Simulation summary

Crystal, Symmetry, Case, Method, Result
fcc palladium, -, (111) in-plane biaxial strain of -0.75%, GFN1-xTB (tight binding), E(ε) − E(0) 0.287 meV per atom; mean in-plane stress σ_∥ (positive = tensile) -0.601 GPa
TaRhCoPt, Pmmm, -1% uniaxial strain along [001], SevenNet-0 (machine-learned potential), "E(ε) − E(0) 0.860 meV per atom; uniaxial stress (+ tensile, − compressive) -1.899 GPa"